First-principles data

## amorphous SiO2 with a surface OH density of 4.1 nm⁻², etch step (*O)Si(OH)3 + H2O(g) → *OH + Si(OH)4(g) (H2O breaking the last Si-O back bond; once the site has reacted with 2 H2O), Si center with Si-O distances of 1.61, 1.61, 1.63 and 1.65 Å before reaction, 1.63 Å bond cleaved, 1.45 nm² simulation cell
transition-state theory on HSE06-D3(BJ)//r2SCAN+rVV10 with a ωB97M-V cluster correction results
remark: r2SCAN+rVV10 missed its lab check on barriers; one patch of a glass that a learned potential made; one site of one small amorphous model; the surface is metastable, as it has a lower form
log₁₀ of the barrier-crossing rate (s⁻¹ per free site) from the gas phase at 250 °C and 1 Torr: -7.7
log₁₀ of the barrier-crossing rate (s⁻¹ per free site) from the gas phase at 600 °C and 1 Torr: -3.7
log10(k/s⁻¹) for barrier crossing from the adsorbed state at 25 °C: -15.2
log10(k/s⁻¹) for barrier crossing from the adsorbed state at 250 °C: -3.7
log10(k/s⁻¹) for barrier crossing from the adsorbed state at 600 °C: 2.4

## hydrogen-covered (110) surface of silicon, reaction SnCl2(g) + H* → SnHCl2* (insertion in a surface bond) at a surface Si atom, calculated in a cell of 1.25 square nanometers
transition-state theory on r2SCAN+rVV10 results
remark: not checked against measurements
log10 of the barrier-crossing rate in s⁻¹ per vacant site from the gas phase at 400 °C and 1 Torr: -7.0
log10 of the barrier-crossing rate in s⁻¹ per vacant site from the gas phase at 600 °C and 1 Torr: -5.0
log10 of the barrier-crossing rate in s⁻¹ per vacant site from the gas phase at 800 °C and 1 Torr: -3.7
log10 of the barrier-crossing rate in s⁻¹ per vacant site from the gas phase at 1000 °C and 1 Torr: -2.8
log10(k/s⁻¹) from the adsorbed state at 400 °C: 0.4
log10(k/s⁻¹) from the adsorbed state at 600 °C: 3.2